DFT results

AgCuAl2 (#8), (0 1 0) surface plane, 4.4 Å thick; PBE+D3(BJ) (remark: doubtful); density of states within about 0.2 eV of the Fermi level: 0.334 states/eV per atom
ThCr2Si2-type BaPd2As2 (I4/mmm); r²SCAN; density of states within about 0.4 eV of the Fermi level: 0.470 states/eV per atom
V2CrTa3C6 (#174); LDA (VWN) (remark: doubtful: it includes the strain energy of another functional's geometry); energy of mixing from VTaC2 and CrTaC2 in the P-6 structure: -18.05 meV/atom
LaNi2P2 (I4/mmm), neutral P vacancy, 25-atom cell, from the pure elements; rSCAN (remark: doubtful: it includes the strain energy of another functional's geometry); formation energy: 2.37 eV
nantokite (copper(I) chloride), (1 1 0) surface plane, 9.4 Å thick; HSE06; calculated smallest direct gap: 2.746 eV; vs experimental value: bulk CuCl (F-43m): band gap 3.3 eV (at the zone centre)
Cd5ZnSe6 (#146), neutral vacancy on the Se sublattice (site 1 of 4), 24-atom supercell; PBE; mean outward shift of the defect site's first shell of neighbours: -0.274 Å; largest shift of a host atom: 0.725 Å
Hf4S2Se3Te3 (P3m1), Zr substituting for Hf (site 3 of 4), 1 in 12; PBE+D3(BJ) (remark: doubtful); density of states within about 0.4 eV of the Fermi level: 0.202 states/eV per atom
MnFeNi2 (I-4m2), (100) surface, 7.0 Å film; MEAM (force field) (remark: not the ground state); surface energy: 2.03 J/m²